{"compound": "3R-silver chromite", "method": "PBE", "remark": "not the ground state", "formation energy [eV atom⁻¹]": -1.33}
{"compound": "TiSn3S5Se3", "space_group": "Pm", "method": "optB88-vdW", "formation energy [eV atom⁻¹]": -0.63}